Relaxed structures from a DFT study of the reaction PH3(g) → PH2* + H* (dissociative adsorption; PH2 goes to the Al atom and H to the As atom) at two bonded surface atoms (bare Al and bare As) on clean GaAs(110)

They can include metastable forms and reference structures, such as a clean host or a free molecule. Learned potentials proposed many of the starting structures, and made any amorphous part.

A slab (AlAs30Ga29H15P), relaxed in r2SCAN+rVV10 with the first 24 atoms held:
76
Lattice="11.9806 0 0 0 11.2954 0 0 0 25" pbc="T T F"
H 0 0.529 6.033
H 3.994 0.529 6.033
H 7.987 0.529 6.033
H 1.997 3.73 6
H 5.99 3.73 6
H 9.984 3.73 6
H 0 6.176 6.033
H 3.994 6.176 6.033
H 7.987 6.176 6.033
H 1.997 9.378 6
H 5.99 9.378 6
H 9.984 9.378 6
As 0 1.412 7.282
As 3.994 1.412 7.282
As 7.987 1.412 7.282
Ga 1.997 2.824 7.282
Ga 5.99 2.824 7.282
Ga 9.984 2.824 7.282
As 0 7.06 7.282
As 3.994 7.06 7.282
As 7.987 7.06 7.282
Ga 1.997 8.472 7.282
Ga 5.99 8.472 7.282
Ga 9.984 8.472 7.282
Ga 0 5.571 9.24
Ga 3.997 5.57 9.24
Ga 7.984 5.571 9.24
Ga 0 11.223 9.243
Ga 3.993 11.224 9.244
Ga 7.988 11.224 9.245
As 1.998 4.162 9.293
As 5.99 4.155 9.296
As 9.983 4.161 9.293
As 1.996 9.809 9.291
As 5.99 9.812 9.29
As 9.984 9.809 9.291
As 0.001 1.319 11.268
As 3.993 1.319 11.268
As 7.988 1.319 11.269
Ga 1.998 2.741 11.263
Ga 5.991 2.741 11.271
Ga 9.984 2.74 11.263
As -0.001 6.957 11.266
As 3.994 6.965 11.262
As 7.986 6.963 11.264
Ga 1.993 8.38 11.253
Ga 5.991 8.389 11.257
Ga 9.985 8.382 11.255
As 2 9.819 13.24
As 5.991 9.838 13.244
As 9.979 9.825 13.241
As 5.989 4.148 13.267
As 2.002 4.168 13.267
As 9.979 4.169 13.266
Ga 0.001 5.583 13.329
Ga 4.009 5.584 13.315
Ga 7.972 5.583 13.319
Ga 0.001 11.234 13.324
Ga 3.99 11.252 13.336
Ga 7.988 11.259 13.342
Ga 1.998 2.325 14.831
Ga 9.978 2.329 14.833
Ga 1.989 7.998 14.81
Ga 5.994 8.013 14.805
Ga 10.001 8.003 14.809
Al 5.98 2.48 15.044
As 3.981 1.129 15.483
As 7.99 1.143 15.49
As 11.978 1.143 15.483
As 0.003 6.799 15.487
As 3.999 6.82 15.464
As 7.993 6.826 15.464
P 5.936 3.766 17.154
H 6.93 4.727 17.426
H 4.778 4.483 17.511
H 6.074 2.917 18.27

A slab (AlAs30Ga29H15P), relaxed in r2SCAN+rVV10 with the first 24 atoms held:
76
Lattice="11.9806 0 0 0 11.2954 0 0 0 25" pbc="T T F"
H 0 0.529 6.033
H 3.994 0.529 6.033
H 7.987 0.529 6.033
H 1.997 3.73 6
H 5.99 3.73 6
H 9.984 3.73 6
H 0 6.176 6.033
H 3.994 6.176 6.033
H 7.987 6.176 6.033
H 1.997 9.378 6
H 5.99 9.378 6
H 9.984 9.378 6
As 0 1.412 7.282
As 3.994 1.412 7.282
As 7.987 1.412 7.282
Ga 1.997 2.824 7.282
Ga 5.99 2.824 7.282
Ga 9.984 2.824 7.282
As 0 7.06 7.282
As 3.994 7.06 7.282
As 7.987 7.06 7.282
Ga 1.997 8.472 7.282
Ga 5.99 8.472 7.282
Ga 9.984 8.472 7.282
Ga 0 5.574 9.243
Ga 3.992 5.575 9.243
Ga 7.989 5.576 9.244
Ga -0.001 11.219 9.241
Ga 3.998 11.219 9.24
Ga 7.984 11.219 9.241
As 1.996 4.161 9.291
As 5.991 4.164 9.29
As 9.984 4.161 9.292
As 1.998 9.81 9.293
As 5.99 9.803 9.294
As 9.983 9.809 9.292
As 3.995 1.319 11.263
As 7.985 1.316 11.266
As 11.979 1.31 11.268
Ga 1.993 2.733 11.254
Ga 5.992 2.747 11.26
Ga 9.983 2.735 11.257
As 0.001 6.965 11.268
As 3.992 6.966 11.266
As 7.99 6.966 11.268
Ga 1.997 8.388 11.262
Ga 5.991 8.384 11.266
Ga 9.984 8.388 11.262
As 2.001 4.167 13.245
As 9.978 4.176 13.246
As 5.993 4.19 13.255
Ga 0.001 5.584 13.325
Ga 3.989 5.602 13.33
Ga 7.989 5.616 13.343
As 2.003 9.818 13.263
As 5.989 9.799 13.252
As 9.979 9.818 13.262
Ga 0.001 11.232 13.33
Ga 4.01 11.233 13.318
Ga 7.972 11.232 13.326
Ga 1.991 2.344 14.817
Al 5.999 2.351 14.807
Ga 10.003 2.352 14.814
Ga 1.995 7.974 14.824
Ga 9.976 7.981 14.829
Ga 5.976 8.141 15.026
As 0.004 1.149 15.491
As 4 1.164 15.471
As 8.002 1.171 15.473
As 3.984 6.78 15.475
As 7.98 6.804 15.489
As 11.976 6.791 15.481
P 5.819 9.442 17.141
H 6.626 10.56 17.436
H 4.555 9.922 17.529
H 6.116 8.612 18.241

A slab (AlAs30Ga29H15P), relaxed in r2SCAN+rVV10 with the first 24 atoms held:
76
Lattice="11.9806 0 0 0 11.2954 0 0 0 25" pbc="T T F"
H 0 0.529 6.033
H 3.994 0.529 6.033
H 7.987 0.529 6.033
H 1.997 3.73 6
H 5.99 3.73 6
H 9.984 3.73 6
H 0 6.176 6.033
H 3.994 6.176 6.033
H 7.987 6.176 6.033
H 1.997 9.378 6
H 5.99 9.378 6
H 9.984 9.378 6
As 0 1.412 7.282
As 3.994 1.412 7.282
As 7.987 1.412 7.282
Ga 1.997 2.824 7.282
Ga 5.99 2.824 7.282
Ga 9.984 2.824 7.282
As 0 7.06 7.282
As 3.994 7.06 7.282
As 7.987 7.06 7.282
Ga 1.997 8.472 7.282
Ga 5.99 8.472 7.282
Ga 9.984 8.472 7.282
Ga 0 5.575 9.243
Ga 3.992 5.575 9.243
Ga 7.989 5.575 9.244
Ga -0.001 11.219 9.241
Ga 3.998 11.219 9.24
Ga 7.983 11.219 9.241
As 1.996 4.161 9.291
As 5.99 4.164 9.291
As 9.984 4.161 9.292
As 1.998 9.81 9.292
As 5.991 9.803 9.295
As 9.983 9.809 9.293
As 3.995 1.319 11.262
As 7.984 1.315 11.266
As 11.978 1.311 11.267
Ga 1.993 2.732 11.254
Ga 5.992 2.747 11.261
Ga 9.982 2.735 11.257
As 0.002 6.965 11.268
As 3.993 6.966 11.266
As 7.99 6.966 11.268
Ga 1.998 8.388 11.261
Ga 5.992 8.384 11.266
Ga 9.985 8.389 11.263
As 2.002 4.165 13.245
As 9.979 4.179 13.244
As 5.993 4.191 13.255
Ga 0.003 5.584 13.324
Ga 3.988 5.602 13.329
Ga 7.989 5.618 13.342
As 2.002 9.818 13.263
As 5.988 9.798 13.253
As 9.978 9.818 13.264
Ga 0 11.232 13.329
Ga 4.01 11.233 13.317
Ga 7.971 11.231 13.326
Ga 1.995 2.341 14.818
Al 6.001 2.353 14.807
Ga 10.009 2.356 14.812
Ga 1.995 7.975 14.825
Ga 9.976 7.98 14.83
Ga 5.973 8.14 15.03
As 0.006 1.149 15.49
As 4.004 1.161 15.471
As 8.006 1.177 15.471
As 3.982 6.779 15.474
As 7.979 6.805 15.489
As 11.976 6.79 15.48
P 5.848 9.459 17.134
H 6.634 10.609 17.356
H 4.587 9.911 17.566
H 6.223 8.674 18.244
